Simulation summary

compound & symmetry & method & energy of formation [eV per atom] \\
\hline
CsC$_{2}$AsH$_{6}$Se$_{2}$ & C2/c, monoclinic & HSE06 & -0.35 \\
Nd5AgSe8 & I-4 & r²SCAN+rVV10 & -1.98 \\